1. gaseous NiCl2(py), name: dichloro(pyridine)nickel: ωB97M-V without VV10//ωB97X-D3(BJ) (remark: not checked against measurements) mean static electronic polarizability 17.7 Å³
2. cubic Ge (Fd-3m), substitutional In solute on the Ge site at a coherent (111) twin boundary, -1 charge state, referenced to the corresponding site in the bulk: PBEsol on rescaled r2SCAN geometries (VASP) (remark: not checked against measurements) site energy (1.2 Å from the fault's middle, in hexagonal stacking) -0.016 eV, site energy (2.1 Å from the fault's middle, in cubic stacking) 0.005 eV
3. gaseous CuCl(OH)⁻, singlet, anion of: chloro(hydroxo)copper: ωB97X-D3(BJ) Hirshfeld charge on the Cu atom 0.10 e, Hirshfeld charge on the Cl atom -0.57 e, Hirshfeld charge on the hydroxo ligand -0.53 e
4. Hf(NEtMe)4 adsorbed on bare Co(0001), undissociated, 0.68 molecules/nm²: rev-vdW-DF2 (remark: the same calculation in r2SCAN+rVV10 missed its lab check) adsorption energy (negative if bound) -2.11 eV
5. clean Pt(111), one impact of a neutral 6.8 eV Xe atom, incidence angle 30° from the surface normal, impact parameters 0.97 and 1.60 Å to two top-layer Pt atoms, slab at 0 K, at peak force on the projectile: r2SCAN molecular dynamics (remark: one trajectory, not a mean) force on the projectile 15.8 eV/Å, distance from the projectile to the nearest Pt atom 2.09 Å, depth of the projectile (below the host's highest atom, negative above it) -1.95 Å, kinetic energy of the projectile 2.38 eV
6. amorphous In-Zn-O with In:Zn = 1:3, O atom (bonded to 1 In and 3 Zn; 3.58 Å from the defect) at interstitial H (charge -1; as H on metal; nearest metals Zn at 1.7 Å, Zn at 1.7 Å, Zn at 2.6 Å, In at 3.0 Å and Zn at 3.1 Å): r2SCAN (remark: such values missed their lab check; a learned potential made the glass; usually not the lowest form at this charge; includes a lasting rearrangement of the glass) quadrupole coupling C_Q of ¹⁷O -1.78 MHz, field-gradient asymmetry η 0.73
7. short-circuited NiAl(001)/AlN(0001)/NiAl(001) capacitor with a wurtzite film and Ni-terminated electrodes, ferroelectric: 8 cation layers, single domain, electrodes: CsCl-type NiAl strained to the ferroelectric, interfaces: abrupt: PBEsol on r2SCAN+rVV10 geometries (remark: not checked against measurements; the electrode is strained by up to 6.0%) out-of-plane electric field in the film (negative if it opposes the polarization) -3.2 MV/cm
8. adatom of aluminum on the Al–Ru-terminated (110) facet of Ru2Al3 in the Os2Al3 structure, ideal, unreconstructed surface: r2SCAN (remark: not checked against measurements; a lower path may exist; this ideal face wouldn't be stable in equilibrium; uses lower magnetic states in which it wasn't relaxed) Vineyard attempt frequency (across [-110]) 30 THz, magnitude of the saddle's imaginary frequency (across [-110]) 3.3 THz
9. gas-phase OH elimination from As(OH)2⁻ yielding As(OH)⁻: ωB97M-V//ωB97X-D3(BJ) (remark: not checked against measurements) dissociation energy at 0 K 3.52 eV
10. the aqueous cleavage of the Ga-As bond of GaCl2(H2O)-AsH2 (a cluster model of GaAs) by HCl, 3 further explicit waters, etchant at 1 mol/L, its parts already together, a path on which the metal first binds the new group: LC-ωPBE-D3(BJ)/SMD//B3LYP-D4 (remark: this method missed its lab check; the metal has fewer neighbors than in many solids, so may react far more easily than its film; the metal may hold too few waters; ωB97M-V's barriers on metals are below measured ones) Gibbs energy barrier at 25 °C (largest rise from the reactants or any minimum reached first) 46.4 kJ/mol, log10 of the Eyring rate per bond in s⁻¹ (25 °C, 1 mol/L of preassociated etchant) 4.7
11. β-Ga2O3 (C2/m), C(i), charge +3, spin 1/2, about Cs symmetry, nucleus: Ga with 4 O at 1.79 to 1.96 Å, 2.68 Å from the atom with the most spin: r2SCAN on HSE06 geometries (remark: this charge is never the stable one; the isotropic part lacks core polarization; in a test radical the isotropic part was over 25% off the all-electron value) isotropic ⁶⁹Ga hyperfine coupling a 184 MHz, axial ⁶⁹Ga hyperfine coupling b (A∥ = a + 2b) 7.12 MHz
12. V_O defect in the interface region of a-SiO2 on a-InGaZnO4, interface model 2, 2.1 Å into the amorphous InGaZnO4 from interface 2, total charge +1, reaction: H in the O vacancy → the vacancy + H on a nearby anion: r2SCAN + harmonic transition-state theory (remark: one path at one site in one model; an end point may not be fully relaxed; may include a change elsewhere in the stack; the end differs between HSE06 and r2SCAN; only H's modes are counted; no tunnelling; not checked against measurements) kinetic isotope effect on the reverse rate, hydrogen over deuterium (at 125 °C) 5.5, kinetic isotope effect on the reverse rate, hydrogen over deuterium (at 400 °C) 2.8
13. wurtzite GaN, Ga(i)–As(N) pair, charge +3, atom: Ga with 3 N at 1.96 to 1.98 Å, 6 Ga at 2.45 to 2.62 Å and 1 As at 2.46 Å, part of the defect: r2SCAN ΔSCF (remark: such values missed their lab check, which had only other elements) core-level Ga 2p binding-energy shift (relative to the perfect crystal) 2.57 eV, initial-state part of the Ga 2p shift (relative to the perfect crystal) 3.00 eV, final-state (screening) part of the Ga 2p shift (relative to the perfect crystal) -0.43 eV
14. Al(CH3)2F adsorbed on W(110): detailed balance with unit sticking on r2SCAN+rVV10//rev-vdW-DF2 (remark: the same calculation in rev-vdW-DF2 missed its lab check on binding energies; a bond is so stretched that an adsorbate may be little more than its pieces; some starts fell apart, so it may be short-lived) log10 of the desorption rate constant in s⁻¹ (200 °C) -6.5, log10 of the desorption rate constant in s⁻¹ (300 °C) -2.1, log10 of the desorption rate constant in s⁻¹ (400 °C) 0.9
15. the gas-phase dissociative electron attachment e⁻ + NbFCl4 → NbCl4 + F⁻: B2GP-PLYP-D3(BJ)//ωB97X-D3(BJ) (remark: not checked against measurements) thermochemical threshold energy at 0 K 1.22 eV
16. Cl-loss channel forming RuHCl2⁻ in DEA to gaseous RuHCl3: CCSD(T)//ωB97X-D3(BJ) (remark: not checked against measurements; some of this molecule's thresholds have a large triples correction; a ground state's spin is unsure) thermochemical threshold energy at 0 K -0.11 eV
17. triclinic HfZrO4 (P-1), Mg(Zr), chemically ordered alloy: r2SCAN with HSE06 band edges + a polaron self-interaction correction (remark: a charge may not be stable; the host's gap may be too narrow; the carriers probably lie mostly on the host's atoms) transition level above valence band (-1/-2) 1.33 eV, transition level below conduction band (-1/-2) 4.05 eV
18. P at the Ir(111)‖3C-SiC(111) coincidence interface, SiC being Si-terminated, Γ = 1/0.77 atoms/nm², 4:3 interface supercell, twisted by 30°, SiC lattice strained 1.9% and 1.9%: r2SCAN (remark: this method missed its lab check; an idealized interface, with no sites tried inside the SiC; the conductor would break within itself first; includes a transfer of charge that parted faces wouldn't have) Rice-Wang change in the work of separation per solute atom (negative if embrittling) (solute on the SiC fracture surface) -1.71 eV, change in the work of separation per area (solute on the SiC fracture surface) -0.36 J/m²
19. the reaction Co(CH3N(CH2)CH2CH2N(CH3)CH3)* → Co* + CH3N(CH2)CH2CH2N(CH3)CH3* on Si-terminated CoSi2(111): RPBE//rev-vdW-DF2 activation barrier from the adsorbed reactant 0.85 eV
20. clean Mo(110), reaction Ru(tmm)(CO)3 → C7H5O3Ru* + H* (by C-H scission; Ru(tmm)(CO)3 = tricarbonyl(trimethylenemethane)ruthenium) at a full inhibitor layer of pyridine (bound by pyridine → C5H4N* + ½ H2; 4.6 per nm²), 1.54 nm² surface unit cell, gas-phase pressure of 10 Pa: transition-state theory on r2SCAN+rVV10 (remark: not checked against measurements; assumes that the H is carried off; with estimated vibrations) log10 of the net rate per site in s⁻¹, ignoring competing reactions (150 °C) -22.6, log10 of the net rate per site in s⁻¹, ignoring competing reactions (250 °C) -18.9, log10 of the net rate per site in s⁻¹, ignoring competing reactions (350 °C) -16.3
21. WF6 on amorphous Al2O3 with fluorine at 7.2 per nm², undissociated, 0.90 molecules/nm²: r2SCAN+rVV10 (remark: not checked against measurements; one small patch, and a learned potential made the glass; the surface is metastable, as it has a lower form; a bond of the surface opens) adsorption energy (negative if bound) -2.03 eV
22. the gas-phase ion-pair formation e⁻ + Sn(OH)(dmap) → Sn(OH)⁻ + dmap⁺ (rearranged) + e⁻, dmap: 1-dimethylamino-2-propoxo: r2SCAN-D4//ωB97X-D3(BJ) (remark: not checked against measurements) thermochemical threshold energy at 0 K 8.05 eV
23. complex of one oxygen vacancy and 2 hydrogen atoms near the a-HfO2/a-InGaZnO4 interface, within non-crystalline HfO2, 0.0 Å from interface no. 1: HSE06 (remark: one site in one model; the passivant doesn't stay bonded at the defect; the defect moves or rebonds away from this site) net spin moment (charge state +3) 1 μB, largest Hirshfeld spin of one atom, on In (charge state +3) 0.41 μB
24. CH2CH adsorbed on the (10-12) facet of NbSi2 with Si as the terminating layer: rev-vdW-DF2 (remark: this method missed its lab check) formation energy (against CH4(g) and H2(g)) 1.48 eV